With r2SCAN-D4, we obtain for the ZrF6-pillared Ni(pyrazine)2 framework at a strain of +0.6% a CO2 binding energy of 68.3 kJ/mol, a C2H2 binding energy of 61.5 kJ/mol and an Eb(Xe) of 32.4 kJ/mol.